DFT results

According to DFT (r2SCAN), InGaB2As2P2 [P1] (remark: doubtful: it includes the strain energy of another functional's geometry) has a ΔE<sub>mix</sub> vs. Cm InGaB<sub>2</sub>As<sub>4</sub> and Cm InGaB<sub>2</sub>P<sub>4</sub> of 13.18 meV atom⁻¹.
At the r²SCANh level, In<sub>2</sub>Ga<sub>2</sub>B<sub>4</sub>AsP<sub>7</sub> [P1, triclinic] (remark: doubtful: it includes the strain energy of another functional's geometry) shows a ΔE<sub>mix</sub> vs. Cm InGaB<sub>2</sub>As<sub>4</sub> and Cm InGaB<sub>2</sub>P<sub>4</sub> of -7.057 meV atom⁻¹.